Computed values

When tetragonal MoSi<sub>2</sub> (I4/mmm, No. 139) (C11b, compression ∥ [001], all other σ<sub>ij</sub> = 0) is calculated with r²SCAN, the frequency of the softest non-translational phonon mode in a small supercell under 12% compressive strain (negative values denote imaginary modes) is 5.05 THz and the frequency of the softest non-translational phonon mode in a small supercell under 16% compressive strain (negative values denote imaginary modes) is 2.27 THz.
When a shorted capacitor of wurtzite Al0.75Sc0.25N (0001) between Ni(111) electrodes (8 cation planes thick, ordered alloy with zigzag chains of the rarer cation, fcc Ni strained to fit the film, abrupt single-domain model, planes counted from the interface that the polarization points away from) is calculated with r2SCAN+rVV10 (remark: not checked against measurements), the layer-averaged cation Bader charge (cation layer 7) is 2.26 e and the layer-averaged cation Bader charge (cation layer 8) is 2.17 e.
When the manganese-containing Σ = 7 (321)[-111] symmetrical tilt boundary in face-centred cubic Ir (solute coverage 1.21 atoms/nm²) is calculated with r²SCAN (remark: this method missed its lab check; the functionals disagree on the sign), the E<sub>seg</sub> at the most stable site (reference: most stable site in bulk Ir, negative = bound) is -0.06 eV.
When the gas-phase dissociation AsH2(OiPr) → AsH2 + OiPr is calculated with CCSD(T)//ωB97X-D3(BJ) (remark: not checked against measurements), the BDE at 0 K is 2.92 eV.
When pinacolborane adsorbed on pristine Ru(0001) (cell footprint 1.01 nm²) is calculated with r2SCAN+rVV10, the adsorption-induced change in cell dipole moment, positive with the positive end outward is -0.05 e Å, the Φ(with adsorbate) − Φ(without adsorbate) is 0.08 eV, the shift in the adsorption energy due to zero-point vibrations is -0.07 eV and the entropy change on adsorption (harmonic approximation, 250 °C, 1 bar) is -151 J/(mol K).
We ran r²SCAN on hexagonal TaN (P-6m2, No. 187) (structure type WC, [0001] tensile test at a constant 8 GPa confining pressure, otherwise relaxed, stress and strain zeroed after hydrostatic loading) and found that its strain perpendicular to both the pulling direction and [2-1-10] at 15% axial extension is -1.8 %.
We ran transition-state theory with Eckart tunneling on PBE0-D3(BJ)//ωB97X-D3(BJ) on the gas-phase reaction of RhCl(PF3)2 with CH3OH giving the oxidative-addition product RhH(CH3O)Cl(PF3)2 (remark: the same calculation in ωB97M-V missed its lab check on rates; may be far slower at low pressure) and found that its log10(k<sub>∞</sub>/cm³ molecule⁻¹ s⁻¹) at 100 °C is -24.4, its log10(k<sub>∞</sub>/cm³ molecule⁻¹ s⁻¹) at 200 °C is -22.3, its log10(k<sub>∞</sub>/cm³ molecule⁻¹ s⁻¹) at 300 °C is -21.0 and its log10(k<sub>∞</sub>/cm³ molecule⁻¹ s⁻¹) at 400 °C is -19.9.
We ran rev-vdW-DF2 on CoCp(CO)2 adsorbed on Co(0001) (remark: this method missed its lab check on binding energies) and found that its free energy of adsorption with harmonic vibrational contributions at 200 °C and 10 Pa is -1.14 eV, its free energy of adsorption with harmonic vibrational contributions at 300 °C and 10 Pa is -0.83 eV and its free energy of adsorption with harmonic vibrational contributions at 400 °C and 10 Pa is -0.54 eV.